InZn2AgS4 in I-42m, tetragonal, (001)-oriented surface
functional: r²SCAN
specific surface energy: 0.6 J/m^2

Sn6Mn6Mg in P6/mmm, hexagonal, (0001)-oriented surface
functional: RPBE
remark: on the first side of (0001), next to Mn
RPBE energy barrier for dissociative chemisorption of H2O(g): 0.85 eV
DFT-RPBE transition state energy for dissociative chemisorption of H2O: 0.846 eV
RPBE dissociative adsorption energy of H2O (adjacent fragments): -0.84 eV

Ac4GeTe3 in Cmmm, orthorhombic
functional: PBEsol
atomic volume: 36 Å³ per atom

PdNdKO3 in C2/m, monoclinic
functional: DD-r2SCANH
remark: 4f levels left out
offset of the lowest direct gap above the band gap computed with DD-r²SCANH: 0.26 eV

VNiO4 in C2/m, monoclinic
functional: r²SCAN
density ρ: 4.39 g/cc
energy above the convex hull of competing phases: 60 meV/atom
cohesive energy (E_coh): 5.30 eV atom⁻¹
Fermi-level density of states: 0.26 per eV per atom

AgAuI4 in C2/c
functional: r2SCAN+rVV10
K0: 20 GPa

LaGeS3 in P2_1/c, monoclinic
functional: derived from a search for surface states (r2SCAN+rVV10)
remark: may differ on a face or cut of like energy
semi-local surface gap normalised to the bulk value, Eg,surf/Eg,bulk: 100 %

CuYTeSe in P2_1/c, monoclinic
functional: DD-r2SCANH with spin-orbit coupling
calculated energy band gap: 1.1 eV